Calculated properties

1. Ir5La8Sr (C2/m): DFT-r2SCAN 5d-projected electron count per La site in the occupied bands 2.1, occupied La 5d band center relative to the Fermi level -2.25 eV, 4f-projected electron count per La site in the occupied bands 0.2, occupied La 4f band center relative to the Fermi level -2.26 eV, 5d-projected electron count per Ir site in the occupied bands 8.0, occupied Ir 5d band center relative to the Fermi level -2.60 eV
2. Y5S6 (C2/m): DFT-r2SCAN 4d-projected electron count per Y site in the occupied bands 2.0, 3p-projected electron count per S site in the occupied bands 4.7, occupied S 3p band center relative to the Fermi level -4.85 eV